## molybdenum mononitride (No. 194), uniaxially strained by +1.5% along [0001]
HSE12 results
computed energy band gap: 0.00 eV
experimental value: unstrained MoN (phase not stated): band gap = 0 eV (a metal, no gap)

## YZn₂ (No. 74)
LDA results
computed energy band gap: 0.00 eV